Calculated properties

We ran r²SCAN+rVV10 on wurtzite AlN alloyed with B at 4.17% of the cation sites ((0001) film at +1% biaxial strain, one quasi-random Al46B2N48 cell, single domain) and found that its clamped-ion term e33^(0) is -0.39 C/m², its relaxed-ion minus clamped-ion piezoelectric constant e33 is 2.06 C/m² and its unrelaxed-ion elastic constant C33 is 464 GPa.
We ran r²SCAN+rVV10 on polar o-phase Hf₀.₅Zr₀.₅O₂ (Pca2_1) doped with Mg on 3.12% of cation sites, with 1.56% of the O sites vacant for charge compensation and a further 3.12% vacant uncompensated (stress-free, one quasi-random Zr16Hf15MgO61 cell, single domain, axis 1 the long one and 3 along the polarization as counted from fluorite) and found that its clamped-ion term e33^(0) is 0.60 C/m², its relaxed-ion minus clamped-ion piezoelectric constant e33 is -1.95 C/m² and its unrelaxed-ion elastic constant C33 is 426 GPa.
When Mg and Zr co-doped wurtzite GaN (8.33% and 8.33% of cation sites, respectively) ((0001) film at -2% biaxial strain, one quasi-random Ga40Mg4Zr4N48 cell, single domain) is calculated with r²SCAN+rVV10, the clamped-ion term e33^(0) is -0.93 C/m², the relaxed-ion minus clamped-ion piezoelectric constant e33 is 1.86 C/m² and the unrelaxed-ion elastic constant C33 is 450 GPa.
We ran r²SCAN+rVV10 on wurtzite ZnO alloyed with Ca at 8.33% of the cation sites ((0001) film at 0% biaxial strain, one quasi-random Zn44Ca4O48 cell, single domain) and found that its clamped-ion term e33^(0) is -0.64 C/m², its relaxed-ion minus clamped-ion piezoelectric constant e33 is 2.15 C/m² and its unrelaxed-ion elastic constant C33 is 290 GPa.
We ran r²SCAN+rVV10 on La-substituted polar orthorhombic Hf₀.₅Zr₀.₅O₂ with La on 6.25% of cation sites and 1.56% of the O sites vacant to compensate it ((001) film at -1% biaxial strain, one quasi-random Hf15Zr15La2O63 cell, single domain, axis 1 the long one and 3 along the polarization as counted from fluorite) and found that its clamped-ion term e33^(0) is 0.62 C/m², its relaxed-ion minus clamped-ion piezoelectric constant e33 is -1.87 C/m² and its unrelaxed-ion elastic constant C33 is 430 GPa.
When wurtzite Al₀.₆₇Sc₀.₃₃N alloyed with In at 12.5% of the cation sites (stress-free, one quasi-random Al26Sc16In6N48 cell, single domain) is calculated with r²SCAN+rVV10, the clamped-ion term e33^(0) is -0.58 C/m², the relaxed-ion minus clamped-ion piezoelectric constant e33 is 2.93 C/m² and the unrelaxed-ion elastic constant C33 is 351 GPa.
When Mg-substituted polar orthorhombic ZrO₂ with Mg on 3.12% of cation sites and 1.56% of the O sites vacant to compensate it ((001) film at 0% biaxial strain, one quasi-random Zr31MgO63 cell, single domain, axis 1 the long one and 3 along the polarization as counted from fluorite) is calculated with r²SCAN+rVV10, the clamped-ion term e33^(0) is 0.62 C/m², the relaxed-ion minus clamped-ion piezoelectric constant e33 is -2.09 C/m² and the unrelaxed-ion elastic constant C33 is 418 GPa.
We ran r²SCAN+rVV10 on Zn and Zr co-doped wurtzite GaN (8.33% and 8.33% of cation sites, respectively) ((0001) film at 0% biaxial strain, one quasi-random Ga40Zn4Zr4N48 cell, single domain) and found that its clamped-ion term e33^(0) is -0.92 C/m², its relaxed-ion minus clamped-ion piezoelectric constant e33 is 2.12 C/m² and its unrelaxed-ion elastic constant C33 is 427 GPa.
When Mg-substituted polar orthorhombic HfO₂ with Mg on 3.12% of cation sites and 1.56% of the O sites vacant to compensate it ((111) film at -3% biaxial strain, one quasi-random Hf31MgO63 cell, single domain, axis 1 the long one and 3 along the polarization as counted from fluorite) is calculated with r²SCAN+rVV10, the clamped-ion term e33^(0) is 0.58 C/m², the relaxed-ion minus clamped-ion piezoelectric constant e33 is -2.51 C/m² and the unrelaxed-ion elastic constant C33 is 482 GPa.
When Mg and Si co-doped wurtzite AlN (8.33% and 8.33% of cation sites, respectively) ((0001) film at +1% biaxial strain, one quasi-random Al40Mg4Si4N48 cell, single domain) is calculated with r²SCAN+rVV10, the clamped-ion term e33^(0) is -0.36 C/m², the relaxed-ion minus clamped-ion piezoelectric constant e33 is 2.05 C/m² and the unrelaxed-ion elastic constant C33 is 451 GPa.
When wurtzite GaN with Be on 8.33% of the cation sites and Ge on 8.33% of the cation sites (stress-free, one quasi-random Ga40Be4Ge4N48 cell, single domain) is calculated with r²SCAN+rVV10, the clamped-ion term e33^(0) is -0.84 C/m², the relaxed-ion minus clamped-ion piezoelectric constant e33 is 1.51 C/m² and the unrelaxed-ion elastic constant C33 is 472 GPa.
When wurtzite Ga0.75Sc0.25N with Y on 2.08% of the cation sites (stress-free, one quasi-random Ga35Sc12YN48 cell, single domain) is calculated with r²SCAN+rVV10, the clamped-ion term e33^(0) is -0.88 C/m², the relaxed-ion minus clamped-ion piezoelectric constant e33 is 2.48 C/m² and the unrelaxed-ion elastic constant C33 is 375 GPa.
When polar orthorhombic (Pca21) HfO2 with Ce on 6.25% of the cation sites ((111) film at +3% biaxial strain, one quasi-random Hf30Ce2O64 cell, single domain, axis 1 the long one and 3 along the polarization as counted from fluorite) is calculated with r²SCAN+rVV10 (remark: functionals disagree widely), the clamped-ion term e33^(0) is 0.59 C/m² and the relaxed-ion minus clamped-ion piezoelectric constant e33 is -2.47 C/m².
We ran r²SCAN+rVV10 on Al₀.₇₅Sc₀.₂₅N (wurtzite), O content 6.25% of anion sites, compensating cation vacancies 2.08% of cation sites (stress-free, one quasi-random Al35Sc12N45O3 cell, single domain) and found that its clamped-ion term e33^(0) is -0.48 C/m², its relaxed-ion minus clamped-ion piezoelectric constant e33 is 2.53 C/m² and its unrelaxed-ion elastic constant C33 is 387 GPa.
We ran r²SCAN+rVV10 on Pca2_1 Hf₀.₅Zr₀.₅O₂:(Y,Ce) with 12.5% Y and 6.25% Ce on the cation sublattice and 3.12% charge-compensating V_O on the O sublattice (stress-free, one quasi-random Hf13Zr13Y4Ce2O62 cell, single domain, axis 1 the long one and 3 along the polarization as counted from fluorite) (remark: the polar phase is strongly distorted; a more distorted form of the stress-free polar phase is lower; functionals disagree widely) and found that its clamped-ion term e33^(0) is 0.41 C/m² and its relaxed-ion minus clamped-ion piezoelectric constant e33 is -0.99 C/m².
When Si-doped polar orthorhombic HfO₂ (Pca2₁) with Si on 6.25% of cation sites ((001) film at 0% biaxial strain, one quasi-random Hf30Si2O64 cell, single domain, axis 1 the long one and 3 along the polarization as counted from fluorite) is calculated with r²SCAN+rVV10, the clamped-ion term e33^(0) is 0.52 C/m², the relaxed-ion minus clamped-ion piezoelectric constant e33 is -2.44 C/m² and the unrelaxed-ion elastic constant C33 is 468 GPa.
When HfO₂:(Al,Nb) in the polar Pca2₁ phase, on 6.25% and 6.25% of cation sites respectively ((001) film at 0% biaxial strain, one quasi-random Hf28Al2Nb2O64 cell, single domain, axis 1 the long one and 3 along the polarization as counted from fluorite) is calculated with r²SCAN+rVV10, the clamped-ion term e33^(0) is 0.59 C/m², the relaxed-ion minus clamped-ion piezoelectric constant e33 is -2.10 C/m² and the unrelaxed-ion elastic constant C33 is 460 GPa.
We ran r²SCAN+rVV10 on wurtzite AlN alloyed with Nd at 25% of the cation sites (stress-free, one quasi-random Al36Nd12N48 cell, single domain) and found that its clamped-ion term e33^(0) is -0.62 C/m², its relaxed-ion minus clamped-ion piezoelectric constant e33 is 2.01 C/m² and its unrelaxed-ion elastic constant C33 is 380 GPa.
When polar orthorhombic (Pca21) Hf0.5Zr0.5O2 with In on 3.12% of the cation sites and Ta on 3.12% of the cation sites (stress-free, one quasi-random Hf15Zr15InTaO64 cell, single domain, axis 1 the long one and 3 along the polarization as counted from fluorite) is calculated with r²SCAN+rVV10, the clamped-ion term e33^(0) is 0.64 C/m², the relaxed-ion minus clamped-ion piezoelectric constant e33 is -2.17 C/m² and the unrelaxed-ion elastic constant C33 is 438 GPa.
We ran r²SCAN+rVV10 on Pca2₁ HfO₂ with an uncompensated oxygen-vacancy concentration of 3.12% of the O sublattice ((001) film at -2% biaxial strain, Hf32O62 cell, single domain, axis 1 the long one and 3 along the polarization as counted from fluorite) and found that its clamped-ion term e33^(0) is 0.67 C/m², its relaxed-ion minus clamped-ion piezoelectric constant e33 is -1.79 C/m² and its unrelaxed-ion elastic constant C33 is 457 GPa.
We ran r²SCAN+rVV10 on Ce-doped polar orthorhombic HfO₂ (Pca2₁) with Ce on 25% of cation sites (stress-free, one quasi-random Hf24Ce8O64 cell, single domain, axis 1 the long one and 3 along the polarization as counted from fluorite) and found that its clamped-ion term e33^(0) is 0.58 C/m², its relaxed-ion minus clamped-ion piezoelectric constant e33 is -2.04 C/m² and its unrelaxed-ion elastic constant C33 is 421 GPa.
We ran r²SCAN+rVV10 on polar orthorhombic (Pca21) HfO2 with La on 3.12% of the cation sites, Sc on 3.12% of the cation sites and compensating vacancies on 1.56% of the O sites (stress-free, one quasi-random Hf30LaScO63 cell, single domain, axis 1 the long one and 3 along the polarization as counted from fluorite) and found that its clamped-ion term e33^(0) is 0.58 C/m², its relaxed-ion minus clamped-ion piezoelectric constant e33 is -2.01 C/m² and its unrelaxed-ion elastic constant C33 is 440 GPa.
We ran r²SCAN+rVV10 on wurtzite Al₀.₇₅Sc₀.₂₅N alloyed with Ga at 8.33% of the cation sites ((0001) film at -2% biaxial strain, one quasi-random Al32Sc12Ga4N48 cell, single domain) and found that its clamped-ion term e33^(0) is -0.67 C/m², its relaxed-ion minus clamped-ion piezoelectric constant e33 is 2.22 C/m² and its unrelaxed-ion elastic constant C33 is 422 GPa.
We ran r²SCAN+rVV10 on wurtzite GaN alloyed with La at 33.3% of the cation sites ((0001) film at +3% biaxial strain, one quasi-random Ga32La16N48 cell, single domain) and found that its clamped-ion term e33^(0) is -0.86 C/m², its relaxed-ion minus clamped-ion piezoelectric constant e33 is 2.04 C/m² and its unrelaxed-ion elastic constant C33 is 296 GPa.
When Lu-substituted polar orthorhombic ZrO₂ with Lu on 6.25% of cation sites and 1.56% of the O sites vacant to compensate it ((111) film at +2% biaxial strain, one quasi-random Zr30Lu2O63 cell, single domain, axis 1 the long one and 3 along the polarization as counted from fluorite) is calculated with r²SCAN+rVV10, the clamped-ion term e33^(0) is 0.58 C/m², the relaxed-ion minus clamped-ion piezoelectric constant e33 is -1.86 C/m² and the unrelaxed-ion elastic constant C33 is 406 GPa.
When Mg and Ge co-doped wurtzite GaN (8.33% and 8.33% of cation sites, respectively) (stress-free, one quasi-random Ga40Mg4Ge4N48 cell, single domain) is calculated with r²SCAN+rVV10, the clamped-ion term e33^(0) is -0.80 C/m², the relaxed-ion minus clamped-ion piezoelectric constant e33 is 1.62 C/m² and the unrelaxed-ion elastic constant C33 is 450 GPa.
When Zn-substituted polar orthorhombic Hf₀.₅Zr₀.₅O₂ with Zn on 3.12% of cation sites and 1.56% of the O sites vacant to compensate it ((001) film at 0% biaxial strain, one quasi-random Zr16Hf15ZnO63 cell, single domain, axis 1 the long one and 3 along the polarization as counted from fluorite) is calculated with r²SCAN+rVV10, the clamped-ion term e33^(0) is 0.60 C/m², the relaxed-ion minus clamped-ion piezoelectric constant e33 is -1.99 C/m² and the unrelaxed-ion elastic constant C33 is 431 GPa.
When Li and Y co-doped wurtzite ZnO (4.17% and 4.17% of cation sites, respectively) (stress-free, one quasi-random Zn44Li2Y2O48 cell, single domain) is calculated with r²SCAN+rVV10, the clamped-ion term e33^(0) is -0.65 C/m², the relaxed-ion minus clamped-ion piezoelectric constant e33 is 2.24 C/m² and the unrelaxed-ion elastic constant C33 is 297 GPa.
When wurtzite Al₀.₇₅Sc₀.₂₅N alloyed with Gd at 8.33% of the cation sites (stress-free, one quasi-random Al32Sc12Gd4N48 cell, single domain) is calculated with r²SCAN+rVV10, the clamped-ion term e33^(0) is -0.52 C/m², the relaxed-ion minus clamped-ion piezoelectric constant e33 is 2.83 C/m² and the unrelaxed-ion elastic constant C33 is 366 GPa.
We ran r²SCAN+rVV10 on polar orthorhombic (Pca21) Hf0.5Zr0.5O2 with Gd on 12.5% of the cation sites and compensating vacancies on 3.12% of the O sites ((001) film at -2% biaxial strain, one quasi-random Hf14Zr14Gd4O62 cell, single domain, axis 1 the long one and 3 along the polarization as counted from fluorite) and found that its clamped-ion term e33^(0) is 0.54 C/m², its relaxed-ion minus clamped-ion piezoelectric constant e33 is -0.99 C/m² and its unrelaxed-ion elastic constant C33 is 443 GPa.
When wurtzite ZnO with Mg on 50% of the cation sites ((0001) film at -1% biaxial strain, one quasi-random Zn24Mg24O48 cell, single domain) is calculated with r²SCAN+rVV10, the clamped-ion term e33^(0) is -0.42 C/m², the relaxed-ion minus clamped-ion piezoelectric constant e33 is 1.78 C/m² and the unrelaxed-ion elastic constant C33 is 299 GPa.
We ran r²SCAN+rVV10 on wurtzite AlN with In on 12.5% of the cation sites and La on 12.5% of the cation sites (stress-free, one quasi-random Al36In6La6N48 cell, single domain) and found that its clamped-ion term e33^(0) is -0.62 C/m², its relaxed-ion minus clamped-ion piezoelectric constant e33 is 2.17 C/m² and its unrelaxed-ion elastic constant C33 is 389 GPa.